DFT results

FeCo₅ (Cmmm), (010) surface, 15.8 Å slab; HSE06 (remark: doubtful: it includes the strain energy of another functional's geometry); surface energy: 1.89 J/m2
NiSn (P6/mmm), (10-11) surface, 8.3 Å film; r²SCAN+rVV10 (remark: doubtful: it includes the strain energy of another functional's geometry); surface energy: 1.44 J/m2
BaCu2Se2 (Pnma), (001) surface, 10.6 Å film; HSE06 (remark: doubtful: it includes the strain energy of another functional's geometry); surface energy: 0.64 J/m2
B2 MgTb, (110) surface, 8.0 Å slab; MACE-MPA-0 (machine-learned potential); surface energy: 0.83 J/m2
CoPt₂ (I4/mmm), (100) surface, 4.0 Å slab; PBEsol; surface energy: 2.47 J/m2
YAg2GaAl (P4/nmm), (100) surface, 4.1 Å film; PBEsol; surface energy: 1.26 J/m2
Hf₅In (P4/mmm), (110) surface, 4.4 Å slab; HSE06 (remark: doubtful: it includes the strain energy of another functional's geometry); surface energy: 1.54 J/m2
Ti₄AlSnC₂ (P6̄m2), (112̄0) surface, 7.7 Å slab; PBEsol; surface energy: 2.45 J/m2
ScAgCuIn (F4̄3m), (110) surface, 13.8 Å slab; r2SCAN; surface energy: 1.28 J/m2
Sn3Se4 (C2/m), (110) surface, 11.5 Å film; r²SCAN+D3(BJ)-ATM; surface energy: 0.32 J/m2
HfGeO₄ (P4̄2₁m), (100) surface, 9.2 Å slab; LDA (remark: doubtful: it includes the strain energy of another functional's geometry); surface energy: 1.47 J/m2
AgTeI (C2/m), (010) surface, 6.3 Å slab; LDA (remark: doubtful: it includes the strain energy of another functional's geometry); surface energy: 0.49 J/m2
WZ AlAs, (112̄0) surface, 18.0 Å slab; r2SCAN; surface energy: 0.79 J/m2
Ag₂Te₂S (C2/m), (010) surface, 6.4 Å slab; HSE06 (remark: doubtful: it includes the strain energy of another functional's geometry); surface energy: 0.25 J/m2
MgAlB₄ (P6/mmm), (112̄0) surface, 4.5 Å slab; r2SCAN; surface energy: 2.65 J/m2
ScHfAg (Pnma), (110) surface, 8.5 Å slab; PET-OMAD-S (machine-learned potential); surface energy: 1.71 J/m2
Cr₃Ru (P4/mmm), (110) surface, 6.0 Å slab; SevenNet-l3i5 (machine-learned potential); surface energy: 2.94 J/m2
SrN (C2/m), (001) surface, 6.6 Å slab; PBEsol; surface energy: 0.55 J/m2
In3GaAlSb5 (Imm2), (100) surface, 9.0 Å film; r²SCAN+SOC (remark: doubtful: it includes the strain energy of another functional's geometry); surface energy: 0.49 J/m2
BaAuSn₃ (I4mm), (100) surface, 7.5 Å slab; r2SCAN; surface energy: 0.51 J/m2
RhCo₂Al₃ (P4/mmm), (110) surface, 8.2 Å slab; MACE-MPA-0 (machine-learned potential); surface energy: 1.98 J/m2
VW (Cmmm), (100) surface, 13.8 Å film; SevenNet-0 (machine-learned potential); surface energy: 4.32 J/m2
Ni₅Cu (P6̄m2), (112̄0) surface, 3.7 Å slab; EAM (force field); surface energy: 3.32 J/m2
BaAuSbSe₃ (P2₁/m), (010) surface, 8.1 Å slab; PBEsol; surface energy: 0.20 J/m2
ZrPd₂Cu (Pmmn), (100) surface, 9.1 Å slab; LDA (remark: doubtful: it includes the strain energy of another functional's geometry); surface energy: 1.90 J/m2
Sc₃Cu₄Si₂ (P6̄2m), (101̄0) surface, 11.0 Å slab; r2SCAN; surface energy: 1.89 J/m2
BiTeS (C2/m), (110) surface, 16.4 Å slab; r2SCAN (remark: doubtful: it includes the strain energy of another functional's geometry); surface energy: 0.27 J/m2
Sc₂SbTe (R3̄m), (112̄0) surface, 8.2 Å slab; r2SCAN; surface energy: 0.91 J/m2
Au₄In (I4/m), (100) surface, 13.2 Å slab; r2SCAN (remark: doubtful: the cells may differ in a second way, such as a distortion that only some of them made, so their differences needn't come from the stated change); surface energy: 0.79 J/m2
AgCuAl (P21/m), (010) surface, 11.0 Å film; vdW-DF-C09; surface energy: 1.39 J/m2
wolframite-type ScNbO₄ (P2/c), (010) surface, 11.3 Å slab; PBEsol (remark: doubtful: the cells may differ in a second way, such as a distortion that only some of them made, so their differences needn't come from the stated change); surface energy: 0.86 J/m2
CrFe₃Sb₄ (P3̄m1), (101̄0) surface, 3.4 Å slab; PBEsol; surface energy: 1.17 J/m2